Simulation summary

## TlPF6 in R-3
r2SCAN results
mean Bader atomic volume of thallium: 29.2 Å3
mean Bader atomic volume of phosphorus: 2.2 Å3
mean Bader atomic volume of fluorine: 14.0 Å3